zircon (ZrSiO4), Si-site Sc; r²SCAN (remark: this charge state isn't settled); shortest Sc–O bond length, q = +3: 1.89 Å; displacement of Sc from the lattice site in charge state +3: 1.70 Å; shortest Sc–O bond length, q = +2: 1.90 Å; displacement of Sc from the lattice site in charge state +2: 1.39 Å; shortest Sc–O bond length, q = -1: 1.89 Å; displacement of Sc from the lattice site in charge state -1: 0.00 Å
α-cristobalite SiO2(101) surface with 4.9 single silanol groups/nm², reaction O-Al(iBu)2* + H2O → O-Al(iBu)(OH)* + isobutane (co-reactant's ligand exchange; following O-H* + Al(iBu)3 → O-Al(iBu)2* + isobutane; the grafted Al is bonded to one O and one OH of the surface), cell area 1.63 nm²; rev-vdW-DF2//r2SCAN+rVV10 (remark: not checked against measurements); reaction energy from separated reactants to separated products: -1.05 eV; net energy change from isolated reactants to isolated products at the most favorable site examined: -1.80 eV; ΔE (separated reactants → adsorbed products, before desorption): -1.36 eV; energy required to desorb the gaseous product: 0.31 eV
reaction Rh(acac)(CO)2* → Rh(acac)(CO)* + CO* on Rh(211) precovered with 5.6 CH3 per nm², 1.78 nm² cell, acac: acetylacetonate; harmonic transition-state theory on r2SCAN+rVV10//rev-vdW-DF2 (remark: the same calculation in rev-vdW-DF2 missed its lab check on clean surfaces' barriers; the slab's lower magnetic state isn't used; may be too fast, as any rise to the separated fragments isn't counted); log₁₀ of the forward rate constant kf (s⁻¹) at 200 °C: 11.2; log₁₀ of the forward rate constant kf (s⁻¹) at 300 °C: 11.6; log₁₀ of the forward rate constant kf (s⁻¹) at 400 °C: 11.8; log10 γ (reaction probability per gas-phase collision with the surface, no blocking by the layer, 300 °C): 0.0
bimolecular gas-phase exchange RuOF4 + AlH(CH3)2 → RuH(O)F3 + Al(CH3)2F; transition-state theory with Eckart tunneling on r2SCAN-D4//ωB97X-D3(BJ) (remark: not checked against measurements; a far lower saddle may exist; overstated, as the saddle lies below the reactants); common logarithm of the high-pressure limiting rate coefficient in cm³ molecule⁻¹ s⁻¹ at 100 °C: -9.5; common logarithm of the high-pressure limiting rate coefficient in cm³ molecule⁻¹ s⁻¹ at 200 °C: -9.7; common logarithm of the high-pressure limiting rate coefficient in cm³ molecule⁻¹ s⁻¹ at 300 °C: -10.2; common logarithm of the high-pressure limiting rate coefficient in cm³ molecule⁻¹ s⁻¹ at 400 °C: -10.8
clean (2 × 1) Si(001) surface, band of the bend of SiH bonded to three Si (the higher in wavenumber of 2 such; one mode per cell) at the reacting site after the step BH3(g) → BH2* + H* (at the two atoms of one dimer (bare Si and bare Si)), 2.4 nm² surface cell; r2SCAN+rVV10 (remark: not checked against measurements; the product may have lower forms); surface-normal component of the infrared intensity per cell: 0.0 km/mol
tetragonal PbTiO3 (space group P4mm, tetragonal), Pb-site Cd; r²SCAN; Q_Bader(Cd), q = 0: 1.38 e
lone Pt adatom on bare wurtzite ZnO(10-10); HSE06+D3(BJ)//r2SCAN+rVV10 (remark: the same calculation in r2SCAN+rVV10 missed its lab check on metal adatoms; the adatom is metastable, as it's lower once it enters or rearranges the surface); Ead, free-atom reference (negative for exothermic adsorption): -2.777 eV
the reactant complex of the gas-phase oxidative addition Co(CO)3 + HBr → CoHBr(CO)3, doublet; r2SCAN-D4//ωB97X-D3(BJ) (remark: not checked against measurements); relative enthalpy ΔH at 298 K (isolated reactants taken as zero): -38.9 kJ/mol
single-layer GaInSSe2 with the α-In2Se3 structure, layer sequence Se–Ga–S–In–Se from the bottom, polar structure (tetrahedral metal below), homogeneous polarization reversal with the lattice held fixed; HSE06 on r2SCAN+rVV10 geometries (remark: not checked against measurements; may be much lower on another path; not at this method's own saddle); Eb (polar → reversed): 552.59 meV per 5-atom cell
beta-SiC, Si-site Cu, 3C polytype, charge +1, spin 1, about C3v symmetry, nucleus: Si with 4 C at 1.87 to 1.90 Å, 3.13 Å from the atom with the most spin, mean of 3 alike; HSE06; spin-up minus spin-down electron count in the atom's Voronoi cell: 0.004 electrons; s-orbital spin population in the atom's PAW sphere: 0.001 electrons; local p-channel spin population (PAW-sphere projection): 0.002 electrons
bare Ru(0001), band of the skeletal bend at C bonded to Ni, O and Ru (mixed with the skeletal bend at Ni bonded to three C and three Ru; skeletal bend at Ru bonded to C, Ni and 9 Ru; the higher in wavenumber of 2 such; 2 modes per cell) at the reacting site after the step Ni(CO)4 → Ni(CO)3* + CO*, 1.0 nm² cell; rev-vdW-DF2 (remark: not checked against measurements; the product may have lower forms); surface-normal component of the infrared intensity per cell: 0.1 km/mol
Nb on Hf's site near the interface of monoclinic HfO2(001) on amorphous SiO2, 1.0 Å into monoclinic HfO2 from interface 2, site bonded to 7 O; HISS (remark: one site in one model; the same calculation in HSE06 missed its lab check); effective correlation energy U (negative for negative-U behavior), charge state 0: 1.20 eV